First-principles data

formula & space group & method & net magnetization [μB/atom] \\
\hline
Ag1 Ir1 O6 V1 & P-31c & DFT (r2SCAN) & 0.00 \\
Br1 Cl5 Cu4 & Pmmn & r²SCAN+U & 0.20 \\
O2 Pd1 Po1 Rb5 & P4/mmm & r²SCAN+rVV10 & 0.00 \\
Co3 Fe5 & Pmmm & DFT (r2SCAN) & 2.40 \\
Cl8 Na6 Ti1 & R-3m & r²SCAN+U & 0.13 \\
Bi2 Cr1 O6 Zn1 & Cm & r²SCAN+U & 0.00 \\
NbFeNi2 & P4/mmm & DFT (r2SCAN) & 0.23 \\
CrB & Cmcm & DFT (r2SCAN) & 0.00 \\
C1 Te2 V2 & R-3m & r²SCAN+rVV10 & 0.00 \\
Lu1 O6 Re1 Sr2 & P-1 & DFT (r2SCAN) & 0.00 \\
Co1 Cu1 Ga1 V1 & F-43m & DFT (r2SCAN) & 0.00 \\
K7US6 & R3 & r²SCAN+rVV10 & 0.00 \\
K2Au2NpSe4 & C2/m & r²SCAN+rVV10 & 0.00 \\
Li3 Mn1 N2 & Cmcm & DFT (r2SCAN) & 0.00 \\
Co1 Cu1 Se4 & P21/c & DFT (r2SCAN) & 0.06 \\
Be1 F6 Gd1 Tl1 & P21/m & DFT (r2SCAN) & 0.78 \\